First-principles data

Crystal; Space group; Functional; Result
monoclinic V4Ta2C3P3; C2/c; r2SCAN; occupied P 3p band centre relative to E_F -4.51 eV
hexagonal Sr2Li2AsP; P-6m2; r2SCAN; average electron effective mass 0.47 m_0